Simulation summary

Compound, Case, Functional, Remark, Result
unsupported 6-cation-layer slab model of the rutile (P42/mnm) TiO2 (110) surface, "p(2×1), clean surfaces, 1 substitutional La at Ti sites with 1 F at O sites per 38 Å² cell, dopants in the middle of the film", r²SCAN+rVV10, not checked against measurements, mean effective co-ordination number of lanthanum 5.4; average length of the bonds formed by lanthanum 2.302 Å; mean net atomic charge of La from Bader analysis 2.14 e; mean cation coordination number of F 2; average length of the bonds formed by fluorine 2.060 Å; mean net atomic charge of F from Bader analysis -0.76 e
freestanding (101)-oriented tetragonal Hf0.5Zr0.5O2 (P42/nmc) thin film with a thickness of 6 cation layers, "indexed on a 3.6 × 3.6 × 5.2 Å cell, Hf and Zr in alternate planes, with 2 H2O taken up on each face, doped with 1 La for Hf and 1 interstitial H per 45 Å² cell, dopants in the middle layers", r²SCAN+rVV10, not checked against measurements, mean effective co-ordination number of lanthanum 7.5; average length of the bonds formed by lanthanum 2.443 Å; mean net atomic charge of La from Bader analysis 2.16 e; minimum La–H distance 2.96 Å; mean change of the bond vectors well away from the dopants 0.13 Å